Computed values

When Cm2Cl3 (C2/m) is calculated with r²SCAN+rVV10, the volume is 27 A^3/atom. We ran r2SCAN meta-GGA on Fe₃RhAs₄ (Pm, no. 6) and found that its average Bader volume of Fe is 10.8 Å^3, its average Bader volume of Rh is 15.4 Å^3 and its average Bader volume of As is 17.4 Å^3. We ran r2SCAN meta-GGA on YPd₄AuAl₂ (I4/mmm, no. 139) and found that its stiffness matrix element C11 is 209 GPa, its stiffness matrix element C12 is 120 GPa, its stiffness matrix element C13 is 111 GPa, its stiffness matrix element C33 is 207 GPa, its stiffness matrix element C44 is 64.7 GPa and its stiffness matrix element C66 is 66.6 GPa. We ran r2SCAN meta-GGA on NaCaLaH₆ (P3, no. 143) and found that its effective mass of electrons in the (001) plane is 1.6 mₑ and its c-axis electron effective mass is 0.85 mₑ. When TaRuTe₄ (Pmn2₁, no. 31) is calculated with r²SCAN+rVV10, the compression modulus is 42 GPa. We ran r2SCAN meta-GGA on Mg₁₄ZnAl (Amm2, no. 38) and found that its stiffness matrix element C11 is 81.5 GPa, its stiffness matrix element C12 is 24.2 GPa, its stiffness matrix element C13 is 22.2 GPa, its stiffness matrix element C22 is 71.8 GPa, its stiffness matrix element C23 is 30.3 GPa and its stiffness matrix element C33 is 76.0 GPa. We ran r2SCAN meta-GGA on Ti2NbAl (Cmcm) and found that its Ti 3d PDOS at EF (states/eV/Ti atom) is 0.80, its Nb 4d PDOS at EF (states/eV/Nb atom) is 0.67 and its Al 3p PDOS at EF (states/eV/Al atom) is 0.35. When Ba₂RhNpS₆ (C2/m, no. 12) is calculated with r2SCAN meta-GGA, the μ_Np is 2.33 μB.